First-principles data

DFT (LDA) run on orthorhombic Sn4N [Cmmm] finished: lowest optical phonon at the zone centre (negative if imaginary) = -203.8 cm⁻¹
DFT-PBEsol run on tetragonal InAl2N3 [I-4m2], +1% biaxial strain in the (001) plane finished: lowest optical phonon at the zone centre (negative if imaginary) = 158.7 cm⁻¹, mean electronic relative permittivity = 5.694, long-wavelength refractive index (mean over directions) = 2.386
DFT (LDA) run on cubic Be4Se3O [P-43m] finished: lowest optical phonon at the zone centre (negative if imaginary) = 146.0 cm⁻¹, mean electronic relative permittivity = 6.196, long-wavelength refractive index (mean over directions) = 2.489, birefringence (extraordinary less ordinary index) = 0.000
MACE-MPA-0 (machine-learned potential) run on rhombohedral Cd3Be2S4Se [R3m] finished: lowest optical phonon at the zone centre (negative if imaginary) = 21.25 cm⁻¹
PET-MAD-S 1.6 (machine-learned potential) run on tetragonal ScRhAu2 [P4/mmm] finished: lowest optical phonon at the zone centre (negative if imaginary) = 90.84 cm⁻¹
PET-MAD-S 1.6 (machine-learned potential) run on triclinic Ca3Hf3Sb2P4 [P-1] finished: lowest optical phonon at the zone centre (negative if imaginary) = 74.61 cm⁻¹
DFT-PBEsol run on LaOsH6 [R-3m] finished: lowest optical phonon at the zone centre (negative if imaginary) = -995.0 cm⁻¹
DFT-HSE06 run on Ag3AuTeSe [R3] finished: lowest optical phonon at the zone centre (negative if imaginary) = 42.90 cm⁻¹
DFT-PBEsol run on rhombohedral CsNa2LaCl6 [R3], on the lattice of CsNa2YCl6 finished: lowest optical phonon at the zone centre (negative if imaginary) = 43.10 cm⁻¹, mean electronic relative permittivity = 2.792, long-wavelength refractive index (mean over directions) = 1.671, birefringence (extraordinary less ordinary index) = -0.012
DFT-PBEsol run on rhombohedral PbSi8C [R3m] finished: lowest optical phonon at the zone centre (negative if imaginary) = 33.49 cm⁻¹
DFT-PBEsol run on SrB2Te4 [Cccm] finished: lowest optical phonon at the zone centre (negative if imaginary) = 39.13 cm⁻¹, mean lattice thermal conductivity at 300 K = 2.479 W/(m K), mean lattice thermal conductivity at 300 K with a single isotope of each element = 2.584 W/(m K)
PET-OMat-S (machine-learned potential) run on rhombohedral Mg2Pb3S5 [R-3m] finished: lowest optical phonon at the zone centre (negative if imaginary) = 36.06 cm⁻¹
DFT-PBEsol run on orthorhombic WMoIrCu [Pmmm] finished: lowest optical phonon at the zone centre (negative if imaginary) = 120.0 cm⁻¹
DFT-HSE06 run on tetragonal ZrNbSb [I4/mmm] finished: lowest optical phonon at the zone centre (negative if imaginary) = 92.10 cm⁻¹
HISS run on AgTeF6 [Fm-3m], +2.4% biaxial strain in the (111) plane finished: lowest optical phonon at the zone centre (negative if imaginary) = 36.42 cm⁻¹
HISS run on B11 TiAg [P4/nmm], +2.4% uniaxial strain along [110] finished: lowest optical phonon at the zone centre (negative if imaginary) = 87.18 cm⁻¹
HSE06+D3 run on Cu2ZrCl6 [R-3] finished: lowest optical phonon at the zone centre (negative if imaginary) = 49.48 cm⁻¹
DFT-r2SCAN run on half-Heusler NbFeBi [F-43m] finished: lowest optical phonon at the zone centre (negative if imaginary) = 179.9 cm⁻¹, mean lattice thermal conductivity at 300 K = 20.90 W/(m K), mean lattice thermal conductivity at 300 K with a single isotope of each element = 20.93 W/(m K)
HISS+SOC run on cubic Ti3Cu [Pm-3n] finished: lowest optical phonon at the zone centre (negative if imaginary) = 132.7 cm⁻¹
DFT-PBEsol run on triclinic LaNiO4 [P-1], -1% uniaxial strain along [001] finished: lowest optical phonon at the zone centre (negative if imaginary) = 98.90 cm⁻¹
DFT-r2SCAN run on monoclinic La6AsP3Se2 [C2], +2.4% biaxial strain in the (100) plane, other dimensions held finished: lowest optical phonon at the zone centre (negative if imaginary) = 86.33 cm⁻¹
GFN1-xTB (tight binding) run on SnGe8Si3 [Pmm2] finished: lowest optical phonon at the zone centre (negative if imaginary) = 32.91 cm⁻¹
DFT-r2SCAN run on orthorhombic Cd5BeS4Se2 [Pmm2] finished: lowest optical phonon at the zone centre (negative if imaginary) = 33.51 cm⁻¹, mean electronic relative permittivity = 5.733, long-wavelength refractive index (mean over directions) = 2.394
DFT-PBEsol run on TiIrRhPt [Pmmm], +3% uniaxial strain along [100] finished: lowest optical phonon at the zone centre (negative if imaginary) = 126.3 cm⁻¹
DFT-r2SCAN run on Ru3Al2Si [Cmmm] finished: lowest optical phonon at the zone centre (negative if imaginary) = 140.5 cm⁻¹
DFT-r2SCAN run on tetragonal KNa2SbO4 [I-42m] finished: lowest optical phonon at the zone centre (negative if imaginary) = 116.3 cm⁻¹, mean electronic relative permittivity = 2.683, long-wavelength refractive index (mean over directions) = 1.638, birefringence (extraordinary less ordinary index) = 0.013
DFT-r2SCAN run on tetragonal BeZnSn2As4 [I-4] finished: lowest optical phonon at the zone centre (negative if imaginary) = 75.27 cm⁻¹
DFT-PBEsol run on monoclinic Sn5GeSi3C3 [Cm], +2% biaxial strain in the (010) plane, other dimensions held finished: lowest optical phonon at the zone centre (negative if imaginary) = 70.07 cm⁻¹
DFT-r2SCAN run on hexagonal chromium diboride [P6_3/mmc] finished: lowest optical phonon at the zone centre (negative if imaginary) = 157.7 cm⁻¹
SevenNet-l3i5 (machine-learned potential) run on B4PAsSb2 [Pmm2] finished: lowest optical phonon at the zone centre (negative if imaginary) = 106.6 cm⁻¹
DFT-HSE06 run on tetragonal ZrVSi [P4/nmm] finished: lowest optical phonon at the zone centre (negative if imaginary) = 152.1 cm⁻¹
r²SCAN+D3(BJ)-ATM run on BiGaO3 [Cm] finished: lowest optical phonon at the zone centre (negative if imaginary) = 85.45 cm⁻¹, mean electronic relative permittivity = 5.118, long-wavelength refractive index (mean over directions) = 2.262